{"compound": "Ta3Hf2C5", "space_group": "#166", "method": "rev-vdW-DF2", "density of states within about 0.4 eV of the Fermi level [states/eV per atom]": 0.264}